Computed values

| Formula | Symmetry | System | Theory | Remark | Result |
|---|---|---|---|---|---|
| RuPb3O6 | No. 36 | neutral oxygen vacancy (V_{O}) (site 1 of 4), 40-atom cell, from the pure elements | r2SCAN+rVV10 | - | energy of formation 1.67 eV |
| W3Mo5 | Im-3m | Pb substituting for Mo (next to 8 Mo), 1 in 20 | DFT (PBEsol) | - | energy of substitution 2.15 eV |
| Zr2Ga | No. 194 | (10-10) facet, 4.2 Å film | DFT-LDA | - | near-Fermi-level density of states (DOS, window half-width ≈ 0.2 eV) 1.635 states/eV per atom |
| RhPt | I41/amd | neutral Pt-on-Rh antisite, 32-atom cell, Pt-rich | r2SCAN+SOC | doubtful: it includes the strain energy of another functional's geometry | energy of formation 0.02 eV |
| ZrSnS2Te2 | P3m1 | Ga substituting for Sn (next to 6 S), 1 in 8 | MS-PBEl | doubtful: it includes the strain energy of another functional's geometry | energy of substitution 0.13 eV |
| CaMg5Pt6 | No. 65 | lead substituting for magnesium (Pb_{Mg}) (site 2 of 3), 1 in 15 | r2SCAN+rVV10 | - | near-Fermi-level density of states (DOS, window half-width ≈ 0.4 eV) 0.236 states/eV per atom |
| V3Ni2 | No. 139 | (101) facet, 9.9 Å film | vdW-DF | - | computed band gap E_g 0.00 eV |
| FeCr2Se4 | No. 12 | - | r2SCAN+rVV10 | - | computed band gap E_g 0.24 eV |
| TaTe4 | C2/c | In substituting for Ta, 1 in 6 | DFT (PBEsol) | - | computed energy of the lowest unoccupied state relative to the highest occupied state 0.000 eV |
| Co3Ag | No. 187 | (11-20) facet, 3.9 Å film | DFT (PBEsol) | - | surface energy per unit area 2.06 J m⁻² |
| InAl2As3 | Cc | - | DFT (PBEsol) | - | compression modulus 67 GPa |
| VTaNbC3 | No. 156 | hafnium substituting for vanadium (Hf_{V}) (site 1 of 2), 25% Hf | DFT (r2SCAN) | - | lattice parameter a 3.131 Å; unit cell dimension c 15.18 Å; ⟨d_NN⟩ (dopant site, 6-fold coordination) 2.272 Å; volume change per atom 2.640 % |
| ScAu2Al | No. 225 | (110) facet, 4.6 Å film | MS-B86bl | doubtful: it includes the strain energy of another functional's geometry | surface energy per unit area 1.13 J m⁻² |
| Pt2Au | No. 164 | (0001) facet, 20.9 Å film | rVV10+SOC | - | work function 5.99 eV |
| Eu4Zn7CuGa8 | No. 121 | - | PET-OMat-S (machine-learned potential) | not the ground state | compression modulus 56 GPa |
| Nb | - | (001) surface slab, about 14 Å thick, with Mo for the outermost Nb | DFT (r2SCAN) | - | near-Fermi-level density of states (DOS, window half-width ≈ 0.2 eV) 0.783 states/eV per atom |